{"formula": "Ba4CaGe4Mg3", "sg": "Pm", "xc": "DFT (LDA)", "remark": "doubtful: it includes the strain energy of another functional's geometry", "energy of mixing from BaCaGe and BaMgGe in the Pnma structure [meV/atom]": 3.883}